| Crystal | Symmetry | Case | Method | Result | experiment |
|---|---|---|---|---|---|
| TaSbO4 | Pnna | - | hybrid DFT (HSE06) | theoretical band gap 4.16 eV | TaSbO4 (phase not stated): band gap 3.7 eV (powder) |
| Mo4N3 | Imm2 | (121) surface | DFT (r2SCAN) | surface energy per unit area 2.52 J/m2 | - |
| Tl2Cu2Hf3Se8 | #12 | - | DD-r2SCANH with spin-orbit coupling | theoretical band gap 1.29 eV | - |
| CuCd2InS4 | #31 | - | DFT (r2SCAN) | mass density 4.75 g/cm3; decomposition energy ΔE_d (compound minus competing phases) 9 meV/atom; cohesive energy per atom 3.25 eV/atom | - |
| Al7Ti8NbN16 (01-3) surface | #2 | - | DFT (r2SCAN) | surface energy per unit area 1.53 J/m2 | - |
| LaBi3Te6 | #160 | - | DFT (r2SCAN) | theoretical band gap 0.97 eV | - |
| Bi2Si3O9 | #176 | - | r2SCAN+rVV10 | volume per atom 13.5 Å^3/atom | - |
| BiInO2 | #166 | - | r2SCAN+rVV10 | net magnetic moment μ 0.00 Bohr magnetons per atom | - |